First-principles data

| Compound | Symmetry | System | Theory | Remark | Result |
|---|---|---|---|---|---|
| SrV4O10 | P-1 | - | r²SCAN+U | - | formation energy -2.6 eV/atom |
| Li2ZrF6 | P-31m | - | r²SCAN+D4 | - | magnetic moment 0.0 μB/atom |
| K3GaF6 | Fm-3m | - | r²SCAN+rVV10 | - | density 3.10 g/cm³; energy above competing phases 28 meV/atom; cohesive energy 4.18 eV/atom |
| Be2PN3 | Cmc21 | - | r2SCAN | - | lattice thermal conductivity along a at 300 K by the Boltzmann equation in r2SCAN 96.47 W/(m K); lattice thermal conductivity along b at 300 K by the Boltzmann equation in r2SCAN 109.97 W/(m K); lattice thermal conductivity along c at 300 K by the Boltzmann equation in r2SCAN 137.24 W/(m K); free path beyond which half of the heat is carried at 300 K by the Boltzmann equation in r2SCAN 134.8 nm; mean lattice thermal conductivity with one isotope of each element at 300 K by the Boltzmann equation in r2SCAN 114.77 W/(m K); share of the heat-carrying phonons' scattering that is by four-phonon collisions at 300 K by the Boltzmann equation in r2SCAN 2.8 % |
| NaAsTe2 | R-3m | - | HSE06 | - | computed band gap 1.2 eV |
| HfVSi | P4/nmm | - | the Boltzmann equation for a metal (on r²SCAN's electron-phonon coupling, with PBEsol's spin-orbit correction) | - | mean free path of electrons at 300 K in r2SCAN, with any correction for spin-orbit coupling 11.5 nm; phonon-limited resistivity at 300 K in r2SCAN, with any correction for spin-orbit coupling 15.45 μΩ cm; resistivity at 300 K of a square wire 8 nm wide in r2SCAN, with any correction for spin-orbit coupling 31.3 μΩ cm; Drude lifetime of the electrons at 300 K in r2SCAN, with any correction for spin-orbit coupling 22.7 fs; ratio of the highest to the lowest resistivity by direction 2.33; phonon-limited resistivity at 300 K along the best direction 12.51 μΩ cm |
| B1 MgS | - | - | DD-r²SCANH | - | computed band gap 4.7 eV |
| V8Sn | R-3 | (2-1-13) surface | PBEsol | - | work function 4.7 eV |
| Nd3CdO | Pm-3m | - | r2SCAN | - | density 7.59 g/cm³; energy above competing phases -57 meV/atom; states at Fermi level 0.53 per eV per atom |
| HfMoP | P-62m | - | time-dependent r²SCAN | - | main peak of electron energy loss by TDDFT 22.3 eV |
| ThMgCd4 | P6/mmm | - | r2SCAN | - | volume 24 Å³/atom |
| Tm3Al5O12 | Ia-3d | - | HSE06+D3 | without LO-TO splitting | highest zone-center phonon 909 cm-1 |
| MoCr4 | I4/m | - | r²SCAN, from the optical spectrum | - | plasma energy of the free electrons 3.38 eV |
| CuBe2GaTe4 | I-42m | - | an optimally tuned hybrid (PBE-based) | - | tuned share of exact exchange at short range 31.0 %; spread of the Wannier function that it's tuned on 6.69 Å² |
| Sr3Al3Ge2SbO14 | P321 | - | r2SCAN | - | static dielectric constant 11 |
| Sc4GeTe3 | Cmmm | - | r²SCAN+rVV10 | - | volume 24 Å³/atom |
| YZnAsO | P4/nmm | - | r2SCAN | - | lattice thermal conductivity along a at 300 K by the Boltzmann equation in r2SCAN 6.54 W/(m K); lattice thermal conductivity along b at 300 K by the Boltzmann equation in r2SCAN 6.54 W/(m K); lattice thermal conductivity along c at 300 K by the Boltzmann equation in r2SCAN 3.02 W/(m K); free path beyond which half of the heat is carried at 300 K by the Boltzmann equation in r2SCAN 15.5 nm; mean lattice thermal conductivity with one isotope of each element at 300 K by the Boltzmann equation in r2SCAN 5.39 W/(m K); share of the heat-carrying phonons' scattering that is by four-phonon collisions at 300 K by the Boltzmann equation in r2SCAN 7.9 % |
| As2OS2 | P-1 | (10-1) surface | r²SCAN+D4 | - | ionization potential 5.8 eV |
| Cs2SnP2 | Ibam | - | HSE06 | - | computed least direct gap 2.42 eV |
| K2Sn(BO3)2 | R-3m | wavelength: 213, thickness: 1000, diameter: 30, bias: 2, gap: HSE06, bands: semilocal | AMSET (on r²SCAN's bands) | - | mobility of electrons in the photodiode 34.8 cm²/(V s); mobility of holes in the photodiode 5.7 cm²/(V s) |
| V2BC | Cmcm | - | r2SCAN | - | resistivity at 300 K 32 μΩ cm |
| Ca3Bi2Te6 | R-3m | - | r²SCANh | - | static dielectric constant 29 |
| NaSi3BO8 | P-1 | - | r2SCAN | - | depth of absorption at 30.4 nm by TDDFT 20.5 nm; depth of absorption at 58.4 nm by TDDFT 7.4 nm; reflectance at 30.4 nm by TDDFT 0.73 %; reflectance at 58.4 nm by TDDFT 11.4 % |
| Ir2ZrSi | Pnma | (210) surface | r2SCAN | - | work function 4.2 eV |